r²SCAN predicts that ZrLa$_2$O$_5$ (#12) has a mean atomic volume of 16.2 Å^3/atom. r²SCAN+U predicts that VZn$_3$O$_5$ (#5) has a mean atomic volume of 10.4 Å^3/atom. r²SCAN predicts that the (001) facet of Ni$_3$CrHf$_4$As$_4$ (#6) has a γ$_{surf}$ of 1.62 J m-2. r²SCAN gives Y2AgCuO4 (R-3m) a mean atomic volume of 15.9 Å^3/atom. r²SCAN+U predicts that ScCoCu$_2$O$_5$ (#12) has a site magnetic moment (max.) of 2.94 μ_B, a magnetization of 0.00 T and an E(lowest non-FM order) − E(FM) of -4 meV per magnetic atom. r²SCAN+U+rVV10 gives ScFeSb$_2$O$_6$ (#14) a site magnetic moment (max.) of 3.92 μ_B, a magnetization of 0.00 T and an E(lowest non-FM order) − E(FM) of -12 meV per magnetic atom. G₀W₀@r²SCAN (with r²SCAN's spin-orbit coupling added) predicts that MgZrS3 (R-3) has a computed direct bandgap E$_g$,dir (G0W0 with SOC) of 3.05 eV and a computed ΔE$_g$ (direct minus fundamental, SOC-corrected G0W0) of 0.34 eV. HSE gives VNbS$_4$ (#59) a computed min. direct gap of 0.76 eV. derived from r²SCAN and from the RPA on formation and cohesion (on r²SCAN's orbitals) gives PtSrF$_6$ (#166) a shift in formation energy E$_f$ on going from DFT to RPA of 0.17 eV atom⁻¹. r²SCAN predicts that W2MoN5 (C2/m) has an E$_{form}$ of -0.37 eV atom⁻¹. r²SCAN+U gives the (12$\bar{3}$2) facet of RhFeCa$_3$O$_6$ (#167) a γ$_{surf}$ of 1.28 J m-2. r²SCAN+U gives CrGaFe$_2$O$_6$ (#8) a bulk modulus B of 172 GPa.